Calculated properties

formula & space group & theory & surface energy γ [J m⁻²] \\
\hline
tetragonal barium tin oxide Ba$_{3}$SnO$_{5}$(001) & P4/mmm & r2SCAN+rVV10 & 0.68 \\
spinel zinc gallate(110) & Fd-3m & r2SCAN meta-GGA & 1.74 \\